{"compound": "Zr6SnBi2", "space_group": "P-62m, No. 189", "method": "r²SCAN", "L* (CIELAB colour)": 75, "a* (CIELAB colour)": 12, "b* (CIELAB color)": 13, "CIELAB chroma": 18}